DFT results

When the reaction HCHO* → HCO* + H* on Si-terminated PtSi(011) (axes b < a < c) is calculated with harmonic transition-state theory on rev-vdW-DF2 (remark: this method missed its lab check on barriers), the log₁₀ of the forward rate constant kf (s⁻¹) at 200 °C is -0.7, the log₁₀ of the forward rate constant kf (s⁻¹) at 300 °C is 1.7, the log₁₀ of the forward rate constant kf (s⁻¹) at 400 °C is 3.4, the common logarithm of the rate constant of the back reaction in s⁻¹ per site, at 300 °C and unit coverages is 5.3 and the log10 of the reaction probability per incident gas molecule at 300 °C is 0.0.
When the reaction SiHN(CH3)2* → SiN(CH3)2* + H* on Mo(110) is calculated with harmonic transition-state theory on r²SCAN+rVV10//rev-vdW-DF2 (remark: the same calculation in rev-vdW-DF2 missed its lab check on barriers), the log₁₀ of the forward rate constant kf (s⁻¹) at 200 °C is 13.0, the log₁₀ of the forward rate constant kf (s⁻¹) at 300 °C is 13.1, the log₁₀ of the forward rate constant kf (s⁻¹) at 400 °C is 13.1 and the common logarithm of the rate constant of the back reaction in s⁻¹ per site, at 300 °C and unit coverages is 9.2.
When Ti(HCl)(NH₂)Cl₂* formation from Ti(NH₃)Cl₃* on N/Ti-terminated TiN(100) is calculated with harmonic transition-state theory on RPBE//rev-vdW-DF2 (remark: further bonds break past the saddle), the log₁₀ of the forward rate constant kf (s⁻¹) at 200 °C is -1.8, the log₁₀ of the forward rate constant kf (s⁻¹) at 300 °C is 0.8, the log₁₀ of the forward rate constant kf (s⁻¹) at 400 °C is 2.7 and the log10 of the reverse rate coefficient in s⁻¹ at 300 °C is 11.1.
We ran harmonic transition-state theory on optB88-vdW//rev-vdW-DF2 on the elementary step N₂H₄* → 2NH₂* on the Ir(111) surface (remark: the same calculation in rev-vdW-DF2 missed its lab check on barriers) and found that its log₁₀ of the forward rate constant kf (s⁻¹) at 200 °C is 11.5, its log₁₀ of the forward rate constant kf (s⁻¹) at 300 °C is 11.8, its log₁₀ of the forward rate constant kf (s⁻¹) at 400 °C is 12.0, its common logarithm of the rate constant of the back reaction in s⁻¹ per site, at 300 °C and unit coverages is 1.5 and its log10 of the reaction probability per incident gas molecule at 300 °C is 0.0.
We ran harmonic transition-state theory on RPBE//rev-vdW-DF2 on the splitting of the adsorbed amidinate complex Co(CH₃NC(CH₃)NCH₂)(Me-amd) into Co(Me-amd) and CH₃NC(CH₃)NCH₂ adsorbates on CoSi(100) terminated by cobalt and silicon (Me-amd: N,N'-dimethylacetamidinate) (remark: no saddle, and the path may rise further) and found that its log₁₀ of the forward rate constant kf (s⁻¹) at 200 °C is 10.6, its log₁₀ of the forward rate constant kf (s⁻¹) at 300 °C is 11.0, its log₁₀ of the forward rate constant kf (s⁻¹) at 400 °C is 11.2 and its common logarithm of the rate constant of the back reaction in s⁻¹ per site, at 300 °C and unit coverages is 7.4.
When the decomposition of surface-bound CH₃N(CH₃)CH₂CN(CH₃)CH₃ to surface-bound CH₃N(CH₂)CH₂CN(CH₃)CH₃ and hydrogen adatom on Ni(111) is calculated with harmonic transition-state theory on RPBE//rev-vdW-DF2, the log₁₀ of the forward rate constant kf (s⁻¹) at 200 °C is 4.3, the log₁₀ of the forward rate constant kf (s⁻¹) at 300 °C is 5.8, the log₁₀ of the forward rate constant kf (s⁻¹) at 400 °C is 6.9 and the common logarithm of the rate constant of the back reaction in s⁻¹ per site, at 300 °C and unit coverages is 5.8.
We ran harmonic transition-state theory on RPBE//rev-vdW-DF2 on H atom transfer from adsorbed SiH₃N(CH₃)₂ to the Si-terminated (112) surface of tetragonal WSi₂, leaving SiH₂N(CH₃)₂* (remark: the saddle has no imaginary mode on a rigid slab) and found that its log₁₀ of the forward rate constant kf (s⁻¹) at 200 °C is 8.5, its log₁₀ of the forward rate constant kf (s⁻¹) at 300 °C is 9.1, its log₁₀ of the forward rate constant kf (s⁻¹) at 400 °C is 9.5, its common logarithm of the rate constant of the back reaction in s⁻¹ per site, at 300 °C and unit coverages is -0.4 and its log10 of the reaction probability per incident gas molecule at 300 °C is -7.6.
We ran harmonic transition-state theory on rev-vdW-DF2 on CH₃C(O)₂CHC(CH)O* + O* → CH₃C(O)₂CC(CH)O* + OH* on Ru(101̄5) (remark: this method missed its lab check on barriers) and found that its log10 of the forward rate constant in s⁻¹ at 200 °C, per site at unit coverages is -4.5, its log10 of the forward rate constant in s⁻¹ at 300 °C, per site at unit coverages is -1.4, its log10 of the forward rate constant in s⁻¹ at 400 °C, per site at unit coverages is 0.7 and its common logarithm of the rate constant of the back reaction in s⁻¹ per site, at 300 °C and unit coverages is -1.2.
We ran harmonic transition-state theory on RPBE//rev-vdW-DF2 on the reaction Ti(CH3NCH2)(N(CH3)2)Cl2* → Ti(N(CH3)2)Cl2* + CH3NCH2* on Al-terminated Al3Ti(110) and found that its log₁₀ of the forward rate constant kf (s⁻¹) at 200 °C is 10.6, its log₁₀ of the forward rate constant kf (s⁻¹) at 300 °C is 11.1, its log₁₀ of the forward rate constant kf (s⁻¹) at 400 °C is 11.5 and its common logarithm of the rate constant of the back reaction in s⁻¹ per site, at 300 °C and unit coverages is 10.6.
We ran harmonic transition-state theory on optB88-vdW//rev-vdW-DF2 on Ir(CH₂CHCH₂)₂(ads) → Ir(CH₂CHCH₂)(CH₂CCH₂)(ads) + H(ads) on Si-terminated IrSi(011) (axes b < a < c) (remark: the same calculation in rev-vdW-DF2 missed its lab check on barriers) and found that its log₁₀ of the forward rate constant kf (s⁻¹) at 200 °C is 3.7, its log₁₀ of the forward rate constant kf (s⁻¹) at 300 °C is 5.4, its log₁₀ of the forward rate constant kf (s⁻¹) at 400 °C is 6.6 and its common logarithm of the rate constant of the back reaction in s⁻¹ per site, at 300 °C and unit coverages is 2.7.
When the dissociation of adsorbed AlClI into adsorbed AlCl and I on the Al/Ir-terminated IrAl(110) surface is calculated with harmonic transition-state theory on r²SCAN+rVV10//rev-vdW-DF2 (remark: the same calculation in rev-vdW-DF2 missed its lab check on barriers; DFT didn't follow the whole path), the log₁₀ of the forward rate constant kf (s⁻¹) at 200 °C is 11.1, the log₁₀ of the forward rate constant kf (s⁻¹) at 300 °C is 11.3, the log₁₀ of the forward rate constant kf (s⁻¹) at 400 °C is 11.4 and the common logarithm of the rate constant of the back reaction in s⁻¹ per site, at 300 °C and unit coverages is 6.1.
We ran harmonic transition-state theory on rev-vdW-DF2 on H₂(ads) + Cl(ads) → HCl(ads) + H(ads) on Si-terminated NiSi₂(111) (remark: this method missed its lab check on barriers) and found that its log10 of the forward rate constant in s⁻¹ at 200 °C, per site at unit coverages is -2.9, its log10 of the forward rate constant in s⁻¹ at 300 °C, per site at unit coverages is -0.9, its log10 of the forward rate constant in s⁻¹ at 400 °C, per site at unit coverages is 0.6 and its common logarithm of the rate constant of the back reaction in s⁻¹ per site, at 300 °C and unit coverages is 8.9.
We ran harmonic transition-state theory on rev-vdW-DF2 on the reaction NH* → H* + N* on Al-terminated RuAl(100) (remark: this method missed its lab check on barriers) and found that its log₁₀ of the forward rate constant kf (s⁻¹) at 200 °C is -2.3, its log₁₀ of the forward rate constant kf (s⁻¹) at 300 °C is 0.4, its log₁₀ of the forward rate constant kf (s⁻¹) at 400 °C is 2.3 and its common logarithm of the rate constant of the back reaction in s⁻¹ per site, at 300 °C and unit coverages is 1.7.
When the elementary step Mo((CH₃)₃CNH)(NH)* → Mo(NH)* + (CH₃)₃CNH* over β-Mo₂N(001) with mixed Mo/N termination is calculated with harmonic transition-state theory on RPBE//rev-vdW-DF2 (remark: no saddle was found on the path), the log₁₀ of the forward rate constant kf (s⁻¹) at 200 °C is 0.1, the log₁₀ of the forward rate constant kf (s⁻¹) at 300 °C is 2.5 and the log₁₀ of the forward rate constant kf (s⁻¹) at 400 °C is 4.2.
When the reaction Al(CH3CH(CH2)CH3)(iPr-amd)* → Al(CH3CH(CH2)CH3)* + iPr-amd* on Al-terminated θ-CuAl2(001) (iPr-amd: N,N'-diisopropylacetamidinate) is calculated with harmonic transition-state theory on r²SCAN+rVV10//rev-vdW-DF2 (remark: the same calculation in rev-vdW-DF2 missed its lab check on barriers; the saddle has no imaginary mode on a rigid slab; DFT didn't follow the whole path), the log₁₀ of the forward rate constant kf (s⁻¹) at 200 °C is 2.5, the log₁₀ of the forward rate constant kf (s⁻¹) at 300 °C is 4.4, the log₁₀ of the forward rate constant kf (s⁻¹) at 400 °C is 5.8 and the common logarithm of the rate constant of the back reaction in s⁻¹ per site, at 300 °C and unit coverages is 2.7.
When Co(CO)(NO)(a) → Co(NO)(a) + CO(a), CoAl(110), Al/Co termination is calculated with harmonic transition-state theory on RPBE//rev-vdW-DF2 (remark: may include the slab's own magnetism), the log₁₀ of the forward rate constant kf (s⁻¹) at 200 °C is 13.0, the log₁₀ of the forward rate constant kf (s⁻¹) at 300 °C is 13.1, the log₁₀ of the forward rate constant kf (s⁻¹) at 400 °C is 13.1 and the common logarithm of the rate constant of the back reaction in s⁻¹ per site, at 300 °C and unit coverages is 7.5.
We ran harmonic transition-state theory on r²SCAN+rVV10//rev-vdW-DF2 on the reaction RhCl(CO)2* + O* → RhCl(CO)* + CO2* on Rh(111) precovered with 9.9 O per nm² (1.01 nm² cell) (remark: the same calculation in rev-vdW-DF2 missed its lab check on clean surfaces' barriers; the layer rearranges into a higher form than its reference, and a lower one may exist; the search may have missed a lower arrangement of the layer; the barrier may be too low, as DFT didn't follow the whole path; DFT didn't follow the whole path; the slab's lower magnetic state isn't used; may be too fast, as any rise to the separated fragments isn't counted) and found that its log10 of the forward rate constant in s⁻¹ at 200 °C, per site at unit coverages is 0.4, its log10 of the forward rate constant in s⁻¹ at 300 °C, per site at unit coverages is 2.7 and its log10 of the forward rate constant in s⁻¹ at 400 °C, per site at unit coverages is 4.2.
We ran harmonic transition-state theory on RPBE//rev-vdW-DF2 on the reaction AlH(N(CH3)2)2* → Al(N(CH3)2)2* + H* on Al-terminated γ-TiAl(110) and found that its log₁₀ of the forward rate constant kf (s⁻¹) at 200 °C is 11.4, its log₁₀ of the forward rate constant kf (s⁻¹) at 300 °C is 11.9, its log₁₀ of the forward rate constant kf (s⁻¹) at 400 °C is 12.2, its common logarithm of the rate constant of the back reaction in s⁻¹ per site, at 300 °C and unit coverages is 8.5 and its log10 of the reaction probability per incident gas molecule at 300 °C is 0.0.
When the reaction CH2* → CH* + H* on Si-terminated ZrSi2(021) (axes c < a < b) is calculated with harmonic transition-state theory on rev-vdW-DF2 (remark: this method missed its lab check on barriers), the log₁₀ of the forward rate constant kf (s⁻¹) at 200 °C is 6.0, the log₁₀ of the forward rate constant kf (s⁻¹) at 300 °C is 7.2, the log₁₀ of the forward rate constant kf (s⁻¹) at 400 °C is 8.0 and the common logarithm of the rate constant of the back reaction in s⁻¹ per site, at 300 °C and unit coverages is 3.3.
When scission of chemisorbed CH₂C(C)CCH into adsorbed CH₂CC and adsorbed CHC on CsCl-type RuSi(110) with Ru/Si termination is calculated with harmonic transition-state theory on rev-vdW-DF2 (remark: this method missed its lab check on barriers), the log₁₀ of the forward rate constant kf (s⁻¹) at 200 °C is 1.4, the log₁₀ of the forward rate constant kf (s⁻¹) at 300 °C is 3.6, the log₁₀ of the forward rate constant kf (s⁻¹) at 400 °C is 5.2 and the common logarithm of the rate constant of the back reaction in s⁻¹ per site, at 300 °C and unit coverages is 3.2.
We ran harmonic transition-state theory on rev-vdW-DF2 on SiI₃CH₃* → SiI₂CH₃* + I* on the Si-terminated (101̄1) surface of hexagonal MoSi₂ (remark: this method missed its lab check on barriers; the surface itself rearranges) and found that its log₁₀ of the forward rate constant kf (s⁻¹) at 200 °C is 9.4, its log₁₀ of the forward rate constant kf (s⁻¹) at 300 °C is 9.9, its log₁₀ of the forward rate constant kf (s⁻¹) at 400 °C is 10.3, its common logarithm of the rate constant of the back reaction in s⁻¹ per site, at 300 °C and unit coverages is -1.4 and its log10 of the reaction probability per incident gas molecule at 300 °C is -1.7.
When *SiBr → *Br + *Si on TiSi₂(111) (C54 phase, Si-terminated) is calculated with harmonic transition-state theory on RPBE//rev-vdW-DF2, the log₁₀ of the forward rate constant kf (s⁻¹) at 200 °C is 9.4, the log₁₀ of the forward rate constant kf (s⁻¹) at 300 °C is 10.0 and the log₁₀ of the forward rate constant kf (s⁻¹) at 400 °C is 10.4.
We ran harmonic transition-state theory on optB88-vdW//rev-vdW-DF2 on C–O bond scission in cyclo[CH(O)CHCHCHCH]* to give C5H5* and O* on Co(0001) (remark: the same calculation in rev-vdW-DF2 missed its lab check on barriers) and found that its log₁₀ of the forward rate constant kf (s⁻¹) at 200 °C is 10.0, its log₁₀ of the forward rate constant kf (s⁻¹) at 300 °C is 10.6, its log₁₀ of the forward rate constant kf (s⁻¹) at 400 °C is 11.0 and its common logarithm of the rate constant of the back reaction in s⁻¹ per site, at 300 °C and unit coverages is -0.5.
When CH₃C(N)NCHO* + O* → CH₃C(N)NCO* + OH* on Cu(111) is calculated with harmonic transition-state theory on rev-vdW-DF2 (remark: this method missed its lab check on barriers), the log10 of the forward rate constant in s⁻¹ at 200 °C, per site at unit coverages is 0.2, the log10 of the forward rate constant in s⁻¹ at 300 °C, per site at unit coverages is 2.5, the log10 of the forward rate constant in s⁻¹ at 400 °C, per site at unit coverages is 4.1 and the common logarithm of the rate constant of the back reaction in s⁻¹ per site, at 300 °C and unit coverages is 0.0.